According to PBEsol on r2SCAN geometries, dissolved Al in Nb2N (P-31m) (rich limits set by the pure elements or spontaneous vacancies, ignoring other compounds) (remark: not checked against measurements) has an equilibrium activation energy for diffusion by the interstitial mechanism, relative to its most stable site (Nb-rich limit) of 5.45 eV and an equilibrium activation energy for diffusion by the interstitial mechanism, relative to its most stable site (N-rich limit) of 7.06 eV. At the ωB97M-V//r2SCAN+rVV10 level, adsorbed O₃ on an isolated S-deficient MoS₂ monolayer, one out of every 16 upper-face S atoms being absent (undissociated, 0.72 molecules/nm²) (remark: not checked against measurements; at best metastable, as a reacted form is lower in r2SCAN+rVV10) shows an adsorption energy (negative if bound) of -2.66 eV. At the r2SCAN+rVV10 level, HNEt2 adsorbed on α-cristobalite SiO2(101) with 4.9 single silanols per nm² (undissociated, 0.61 molecules/nm²) (remark: at best metastable, as a reacted form is lower in r2SCAN+rVV10) shows a deformation energy of the substrate of 0.24 eV, a deformation energy of the adsorbate of 0.01 eV, an adsorbate-surface interaction energy relative to the deformed fragments of -1.22 eV and an adsorption energy contribution from nonlocal vdW correlation of -0.30 eV. According to HISS, a substitutional Cl impurity in silicon (Si) (total magnetization (μB): 0 for q = +1, 1 for q = 0) (remark: the spin is unsure; may be a broken-symmetry spin state; such values missed their lab check) has a structural relaxation energy of the q = +1 state from the atomic positions of the q = 0 state of 0.29 eV, a HR factor, q = +1, starting at the q = 0 geometry of 13, a ħω_eff, charge state q = +1, along the +1/0 configuration coordinate of 22 meV, a structural relaxation energy of the q = 0 state from the atomic positions of the q = +1 state of 0.21 eV, a HR factor, q = 0, starting at the q = +1 geometry of 11 and a ħω_eff, charge state q = 0, along the +1/0 configuration coordinate of 19 meV. At the GGA-PBEsol level, C diffusion along the Σ9 (221)[1-10] symmetric tilt grain boundary in fcc Rh (remark: the same calculation in r2SCAN missed its lab check) shows an energy penalty for substitutional occupancy by C relative to its most stable state there of 1.37 eV and an interstitial C energy relative to the most stable C site there of 0.00 eV. According to a collision-limit estimate on CCSD(T)//PBE0-D3(BJ), the gas-phase reaction TiCl3(Me-amd) → TiCl2(Me-amd) + Cl (Me-amd: N,N'-dimethylacetamidinato) (remark: not checked against measurements) has a log10 of the upper-bound first-order rate constant (s⁻¹) in the high-pressure limit at 200 °C of -19.4, a log10 of the upper-bound first-order rate constant (s⁻¹) in the high-pressure limit at 300 °C of -13.1 and a log10 of the upper-bound first-order rate constant (s⁻¹) in the high-pressure limit at 400 °C of -8.7. At the transition-state theory on r2SCAN+rVV10 level, the reaction [CH3S]* + Ru(tmm)(CO)3 → [CH3S]Ru(tmm)(CO)2* + CO (Ru(tmm)(CO)3 = tricarbonyl(trimethylenemethane)ruthenium) at a full inhibitor layer of methanethiol (bound by MeSH → CH3S* + ½ H2; 6.2 per nm²) on clean (100) surface of TiN (supercell area 1.78 nm², p_gas = 10 Pa) (remark: not checked against measurements; an unconfirmed saddle; with estimated vibrations) shows an Arrhenius activation energy of the reaction from the adsorbed state at 250 °C of 1.86 eV, a log10 of the pre-exponential factor for the reaction from the adsorbed state in s⁻¹ at 250 °C of 11.3, a log10(k/s⁻¹) from the adsorbed state at 250 °C of -6.6 and a log10 of the reaction probability per surface collision at 250 °C of -20.7. At the ωB97M-V//ωB97X-D3(BJ) level, the gas-phase dissociation Htriaz⁺ (rearranged) → (CH3)2CHNN⁺ (as loosely held pieces) + NHiPr (parent molecule: 1,3-diisopropyltriazene) (remark: not checked against measurements; the ion is at best metastable) shows a 0 K dissociation energy of 0.88 eV. According to scalar-relativistic LDA, a two-atom system of uncharged Ne and Mg in free space (zero of energy at infinitely separated atoms, lowest electronic state obtained) (remark: not checked against measurements) has a V(r = 1.4 Å) of 4.519 eV, a V(r = 1.5 Å) of 2.942 eV, a V(r = 1.6 Å) of 1.982 eV, a V(r = 1.8 Å) of 0.993 eV, a V(r = 2 Å) of 0.545 eV and a V(r = 2.2 Å) of 0.304 eV. At the HSE level, a defect pair of an interstitial H atom and a Si atom occupying an Al lattice site in α-alumina (lowest-energy configuration for each charge state) (remark: the pair may not be bound; not checked against measurements) shows a lowest principal value of the elastic dipole tensor for q = +2, E_F = E_VBM (positive = expansive) of -6.3 eV, a median eigenvalue of P_ij for q = +2 and E_F = E_v (positive = lattice expansion) of -2.2 eV and a most positive principal value of the elastic dipole tensor for charge state +2, Fermi level pinned at the VBM (positive for an expansive defect) of 14.0 eV. At the rev-vdW-DF2 level, the band of the bend of OH bonded to Si (mixed with the rock of NH2 bonded to Si; the 3rd highest in wavenumber of 3 such; one mode per cell) on amorphous Si₂N₂O with 1.7 NH₂/nm², 3.4 OH/nm² and 3.4 NH/nm² (supercell cross-section 1.2 nm²) (remark: not checked against measurements; one small patch, and a learned potential made the glass) shows an integrated IR absorption intensity per cell, polarised along the surface normal of 0.4 km/mol. At the PBE0-D3(BJ)//ωB97X-D3(BJ) level, the gas-phase protolysis Ti(N(CH3)2)4 + N2H4 → Ti(N(CH3)2)3(NH2NH) + HN(CH3)2 (remark: the same calculation in ωB97M-V missed its lab check on transition metals' reaction enthalpies) shows a ΔH_rxn at 298 K of -10.0 kJ mol⁻¹.